* CoPtNiSi3 (space group Pmm2), -1.2% uniaxial strain along [100]: HSE06 computed band gap 0.00 eV